At the DFT-r2SCAN level, cubic TiTaV4 (F-43m) shows a magnetic moment of 0.24 μB/atom.

At the DFT-r2SCAN level, orthorhombic YCo2Ga (Pmma) shows a magnetic moment of 0.00 μB/atom.